Computed values

SrAuGa (space group P213)
functional: r²SCAN+rVV10
modulus of rigidity: 11 GPa
elastic modulus (E): 31 GPa

monoclinic BaGeS3 (space group P2_1/c)
functional: r²SCAN+rVV10
modulus of rigidity: 14 GPa
elastic modulus (E): 37 GPa